PET-OMat-S (machine-learned potential) predicts that monoclinic Cd2Zn3Se3TeS in Cm has a shear modulus (Hill average) of 20.89 GPa, a Young's modulus (Hill average) of 54.79 GPa, a Poisson's ratio (Hill average) of 0.312, a longitudinal speed of sound in a polycrystal of 3.844 km/s, a transverse speed of sound in a polycrystal of 2.010 km/s and an elastic Debye temperature of 225.2 K.
PET-OMat-S+D3(BJ) (machine-learned potential) gives trigonal KHgInBr6 in P312 a shear modulus (Hill average) of 4.27 GPa, a Young's modulus (Hill average) of 11.80 GPa, an elastic constant C11 of 32.36 GPa, an elastic constant C12 of 20.00 GPa, an elastic constant C13 of 11.35 GPa and an elastic constant C33 of 15.94 GPa.
SevenNet-l3i5 (machine-learned potential) predicts that rhombohedral Ta2CoAl3 in R-3m has a shear modulus (Hill average) of 76.60 GPa, a Young's modulus (Hill average) of 199.7 GPa, an elastic constant C11 of 257.4 GPa, an elastic constant C12 of 117.7 GPa, an elastic constant C13 of 113.2 GPa and an elastic constant C33 of 326.0 GPa.
PET-OMAD-S (machine-learned potential) predicts that trigonal Y3PdIn2 in P-3m1 has a shear modulus (Hill average) of 11.83 GPa, a Young's modulus (Hill average) of 33.57 GPa, an elastic constant C11 of 96.00 GPa, an elastic constant C12 of 68.02 GPa, an elastic constant C13 of 42.72 GPa and an elastic constant C33 of 118.0 GPa.